Computed values

We ran r2SCAN on a Ta atom occupying a Nb lattice site in TiNb$_2$Sn (P4$_2$/mmc, no. 131) (1 out of 16) and found that its average DOS within approximately ±0.4 eV of the Fermi level is 1.170 states/eV per atom.
When a F atom occupying a C lattice site (next to 2 Hf and 4 Ta) in HfTa$_4$C$_5$ (I4/m, no. 87) (1 out of 15) is calculated with PBEsol, the average DOS within approximately ±0.4 eV of the Fermi level is 0.326 states/eV per atom.
When a neutral Nb-on-V antisite (next to 8 V) in NbV5Mo2 (I4/mmm) (32-atom cell, from the pure elements) is calculated with PBEsol, the E$_f$ is 0.1 eV.
When a neutral Ge vacancy in Y2NiGe3 (P6/mmm) (24-atom cell, from the pure elements) is calculated with SOGGA (remark: doubtful: it includes the strain energy of another functional's geometry), the E$_f$ is 2.3 eV.
When Sc$_2$Pd$_9$Te (P4/mmm, no. 123) is calculated with SOGGA11 (remark: doubtful: it includes the strain energy of another functional's geometry), the formation energy is -0.6 eV atom⁻¹.
We ran r2SCAN on Pb4Cd2TeSSe4 (C2) and found that its directionally averaged hole effective mass (harmonic mean) is 0.277 m_e and its ΔH$_{mix}$ relative to Pb$_2$CdSSe$_2$ (Imm2) and Pb$_2$CdTeSe$_2$ (Imm2) is 0.084 meV atom⁻¹.
When a neutral missing Cd atom in CdIn$_2$S$_2$Se$_2$ (C2, no. 5) (35-atom supercell, elemental reference states) is calculated with HSE06 (remark: doubtful: it includes the strain energy of another functional's geometry), the E$_f$ is 4.2 eV.
We ran PET-OMAD-S (machine-learned potential) on CaMgAu$_2$(110) surface (P4/mmm, no. 123) (9.7 Å slab) and found that its γ$_{surf}$ is 0.6 J/m2.
When Y2NbVSe8 (I-4) is calculated with vdW-DF, the formation energy is -1.1 eV atom⁻¹.
We ran r2SCAN on La$_2$Cu$_3$ZnSn$_4$ (P-4m2, no. 115) and found that its average DOS within approximately ±0.4 eV of the Fermi level is 0.280 states/eV per atom.
We ran TM on In$_2$S$_2$Se(001) surface (C2/c, no. 15) (11.9 Å slab) (remark: doubtful: it includes the strain energy of another functional's geometry) and found that its γ$_{surf}$ is 0.2 J/m2.
We ran v2-sregTM on a Cr atom occupying a Mn lattice site in MnS (I-4m2, no. 119) (1 out of 16) and found that its net spin magnetic moment per cell is 1 μ_B and its maximum atom-resolved spin moment is 4.153 μ_B.
When a Sc atom occupying a Li lattice site (site 1 of 2) in Föppl-structure LiO (1 out of 16) is calculated with PBEsol, the net spin magnetic moment per cell is 2 μ_B and the maximum atom-resolved spin moment is 0.517 μ_B.
We ran PBEsol+U on a Cl atom occupying an O lattice site in BaCu$_2$O$_4$ (I4$_1$/a, no. 88) (1 out of 16) and found that its net spin magnetic moment per cell is 1 μ_B and its maximum atom-resolved spin moment is 0.480 μ_B.
We ran r2SCAN+SOC on a Sr atom occupying a La lattice site in CaLaPdCu (F-43m, no. 216) (1 out of 8) (remark: doubtful) and found that its energy of substitution is 0.5 eV.
When TiCoSi$_4$(11-20) surface (R-3m, no. 166) (7.2 Å slab) is calculated with HSE06, the computed E$_{gap}$ is 0.0 eV.
When a Zr atom occupying a Sc lattice site (3-fold site) in Sc$_4$InN$_3$ (P6$_3$/mmc, no. 194) (1 out of 24) is calculated with HSE06, the average DOS within approximately ±0.4 eV of the Fermi level is 0.212 states/eV per atom.
When the (100) surface of triclinic CuWO4 (P-1) (13.9 Å film) is calculated with PBEsol (remark: not the ground state), the net magnetization is 0.0 μB/atom.
When Cu$_2$CdGeS$_3$Te(010) surface (Cm, no. 8) (11.9 Å slab) is calculated with r2SCAN, the ionization energy is 5.6 eV.
We ran PBEsol on the (100) surface of BeHg3S4 (I-42m) (11.2 Å film) and found that its γ$_{surf}$ is 0.6 J/m2.
We ran r2SCAN+SOC on a Ge atom occupying a Si lattice site in Zr$_5$Si$_3$ (P-31m, no. 162) (1 out of 18) (remark: doubtful: it includes the strain energy of another functional's geometry) and found that its energy of substitution is 0.0 eV.
Measurements on Ta2O5 (phase not stated) find a band gap of 3.9 eV. When B-Ta$_2$O$_5$ is calculated with HISS, the computed max. energy gap near E$_F$ is 5.561 eV and the computed energy gap between occupied and unoccupied states is 5.561 eV.
We ran r2SCAN+rVV10 on the (10-10) surface of MgCuP (P-62m) (21.7 Å film) and found that its γ$_{surf}$ is 1.3 J/m2.
When GaAl$_3$P$_2$As$_2$(11-20) surface (P3m1, no. 156) (3.9 Å slab) is calculated with r2SCAN, the γ$_{surf}$ is 0.7 J/m2.